Calculations on MoCp(CO)2 adsorbed on Mo(111) with rev-vdW-DF2 yield a nearest-neighbor distance from adsorbate Mo to surface Mo of 2.64 Å, a shortest C–Mo bond length between adsorbate and surface of 2.07 Å, a shortest O–Mo bond length between adsorbate and surface of 2.19 Å, a longest Mo–C bond in the adsorbed species of 2.44 Å, a longest intra-adsorbate C-C bond length of 1.51 Å and a carbon–oxygen bond length in the adsorbate of 1.32 Å.